{"compound": "SrPuO2I", "space_group": "P21/m", "method": "r²SCAN+rVV10", "nearest neighbours (Pu–O) [Å]": 2.15, "nearest neighbours (Sr–O) [Å]": 2.40, "nearest neighbours (Pu–I) [Å]": 3.37}
{"compound": "palladium selenide (Pd5Se)", "space_group": "C2/m", "method": "r2SCAN meta-GGA", "nearest neighbours (Pd–Se) [Å]": 2.46}
{"compound": "Ba2(CN2)ICl", "space_group": "Cm", "method": "r²SCAN+rVV10", "nearest neighbours (C–N) [Å]": 1.23, "nearest neighbours (Ba–N) [Å]": 2.71, "nearest neighbours (Ba–Cl) [Å]": 3.10, "nearest neighbours (Ba–I) [Å]": 3.46}
{"compound": "zirconium titanium zinc nitride (ZrTiZnN)", "space_group": "Cmcm", "method": "r2SCAN meta-GGA", "nearest neighbours (Ti–N) [Å]": 2.10, "nearest neighbours (Zr–N) [Å]": 2.25, "nearest neighbours (Zn–Zn) [Å]": 2.49}
{"compound": "Sr2SeS", "space_group": "P4/nmm", "method": "r²SCAN+rVV10", "nearest neighbours (Sr–S) [Å]": 2.99, "nearest neighbours (Sr–Se) [Å]": 3.07}
{"compound": "Na2CeSbSe4", "space_group": "P2/m", "method": "r²SCAN+rVV10", "nearest neighbours (Sb–Se) [Å]": 2.89, "nearest neighbours (Ce–Se) [Å]": 2.96, "nearest neighbours (Na–Se) [Å]": 2.99}
{"compound": "intermetallic Y2Au4ZnGa3", "space_group": "P-4m2", "method": "r2SCAN meta-GGA", "nearest neighbours (Au–Ga) [Å]": 2.45, "nearest neighbours (Au–Zn) [Å]": 2.57, "nearest neighbours (Y–Au) [Å]": 3.27}
{"compound": "C24H18N10O10", "space_group": "P-1", "method": "r²SCAN+rVV10", "nearest neighbours (H–N) [Å]": 1.02, "nearest neighbours (C–H) [Å]": 1.08, "nearest neighbours (O–N) [Å]": 1.22, "nearest neighbours (C–O) [Å]": 1.24, "nearest neighbours (N–N) [Å]": 1.25, "nearest neighbours (C–N) [Å]": 1.33}
{"compound": "cesium neptunium oxide (Cs4NpO5)", "space_group": "I4", "method": "r²SCAN+rVV10", "nearest neighbours (Np–O) [Å]": 1.99, "nearest neighbours (Cs–O) [Å]": 2.92}
{"compound": "Li2IrPdN", "space_group": "P4/mmm", "method": "r2SCAN meta-GGA", "nearest neighbours (Ir–N) [Å]": 1.87, "nearest neighbours (Li–N) [Å]": 2.00, "nearest neighbours (Li–Pd) [Å]": 2.74}
{"compound": "intermetallic CaY2", "space_group": "P-3m1", "method": "r2SCAN meta-GGA", "nearest neighbours (Y–Y) [Å]": 3.54, "nearest neighbours (Ca–Ca) [Å]": 3.68}
{"compound": "CoPd3In2Se6", "space_group": "P-3m1", "method": "r2SCAN meta-GGA", "nearest neighbours (Co–Se) [Å]": 2.43, "nearest neighbours (Pd–Se) [Å]": 2.48, "nearest neighbours (Pd–In) [Å]": 2.84}
{"compound": "intermetallic Y2AlSn", "space_group": "Amm2", "method": "r2SCAN meta-GGA", "nearest neighbours (Al–Sn) [Å]": 2.77, "nearest neighbours (Y–Al) [Å]": 3.10}
{"compound": "C7H12ClCuN5O6", "space_group": "P-1", "method": "r²SCAN+rVV10", "nearest neighbours (Cu–N) [Å]": 1.97, "nearest neighbours (Cu–Cl) [Å]": 2.29}
{"compound": "sodium silver manganese iodide (NaAgMnI4)", "space_group": "I-4", "method": "r²SCAN+U+rVV10", "nearest neighbours (Mn–I) [Å]": 2.72, "nearest neighbours (Ag–I) [Å]": 2.85, "nearest neighbours (Na–I) [Å]": 3.04}
{"compound": "intermetallic SrMgPd2", "space_group": "R-3m", "method": "r2SCAN meta-GGA", "nearest neighbours (Mg–Pd) [Å]": 2.67, "nearest neighbours (Sr–Pd) [Å]": 3.11}
{"compound": "C8H9NO2", "space_group": "P21/c", "method": "r²SCAN+rVV10", "nearest neighbours (H–O) [Å]": 0.98, "nearest neighbours (C–H) [Å]": 1.08, "nearest neighbours (C–N) [Å]": 1.29, "nearest neighbours (C–O) [Å]": 1.36, "nearest neighbours (C–C) [Å]": 1.38}
{"compound": "intermetallic LaIrCu4", "space_group": "Cmmm", "method": "r2SCAN meta-GGA", "nearest neighbours (Cu–Cu) [Å]": 2.47, "nearest neighbours (Ir–Cu) [Å]": 2.60, "nearest neighbours (La–Cu) [Å]": 2.97}
{"compound": "tin oxide (Sn3O4)", "space_group": "P42/mbc", "method": "r2SCAN meta-GGA", "nearest neighbours (Sn–O) [Å]": 2.07}
{"compound": "potassium thallium copper chloride (K2TlCuCl6)", "space_group": "I4/m", "method": "r²SCAN+rVV10", "nearest neighbours (Cu–Cl) [Å]": 2.38, "nearest neighbours (Tl–Cl) [Å]": 2.66, "nearest neighbours (K–Cl) [Å]": 3.23}
{"compound": "K3YTe2O9", "space_group": "P63/mmc", "method": "r2SCAN meta-GGA", "nearest neighbours (Te–O) [Å]": 1.87, "nearest neighbours (Y–O) [Å]": 2.23, "nearest neighbours (K–O) [Å]": 2.89}
{"compound": "Sr2Eu2SbAsO", "space_group": "I4mm", "method": "r²SCAN+rVV10", "nearest neighbours (Eu–O) [Å]": 2.41, "nearest neighbours (Sr–O) [Å]": 2.54, "nearest neighbours (Sr–As) [Å]": 3.17, "nearest neighbours (Sr–Sb) [Å]": 3.34}
{"compound": "La5Si5I3", "space_group": "C2/m", "method": "r²SCAN+rVV10", "nearest neighbours (Si–Si) [Å]": 2.36, "nearest neighbours (La–Si) [Å]": 3.02, "nearest neighbours (La–I) [Å]": 3.31}
{"compound": "intermetallic TiAgIn2", "space_group": "P4/mmm", "method": "r2SCAN meta-GGA", "nearest neighbours (Ti–In) [Å]": 2.97, "nearest neighbours (Ag–In) [Å]": 3.01}
{"compound": "intermetallic BaSrMg2", "space_group": "P4/mmm", "method": "r2SCAN meta-GGA", "nearest neighbours (Ba–Mg) [Å]": 3.71, "nearest neighbours (Sr–Mg) [Å]": 3.71}
{"compound": "intermetallic Fe3Ga", "space_group": "Immm", "method": "r2SCAN meta-GGA", "nearest neighbours (Fe–Fe) [Å]": 2.45, "nearest neighbours (Fe–Ga) [Å]": 2.53}
{"compound": "Sc4SnGeC2", "space_group": "P-6m2", "method": "r2SCAN meta-GGA", "nearest neighbours (Sc–C) [Å]": 2.27, "nearest neighbours (Sc–Ge) [Å]": 2.94, "nearest neighbours (Sc–Sn) [Å]": 3.18}
{"compound": "Gd2Cu(SeO3)4", "space_group": "P21/c", "method": "r²SCAN+U", "nearest neighbours (Se–O) [Å]": 1.68, "nearest neighbours (Cu–O) [Å]": 1.91, "nearest neighbours (Gd–O) [Å]": 2.39}
{"compound": "Rb2IBr3", "space_group": "P42/nmc", "method": "r²SCAN+rVV10", "nearest neighbours (I–Br) [Å]": 2.77, "nearest neighbours (Rb–Br) [Å]": 3.38, "nearest neighbours (Br–Br) [Å]": 3.41}
{"compound": "copper gallium chromium oxide (CuGaCrO4)", "space_group": "P4122", "method": "r²SCAN+U", "nearest neighbours (Cu–O) [Å]": 1.96, "nearest neighbours (Cr–O) [Å]": 1.98, "nearest neighbours (Ga–O) [Å]": 1.98}
{"compound": "intermetallic Zn11In3", "space_group": "Immm", "method": "r2SCAN meta-GGA", "nearest neighbours (Zn–Zn) [Å]": 2.55, "nearest neighbours (Zn–In) [Å]": 2.96}
{"compound": "intermetallic LaMgNiAl", "space_group": "Cmc21", "method": "r2SCAN meta-GGA", "nearest neighbours (La–Ni) [Å]": 2.60, "nearest neighbours (Mg–Ni) [Å]": 2.60, "nearest neighbours (Ni–Al) [Å]": 2.61}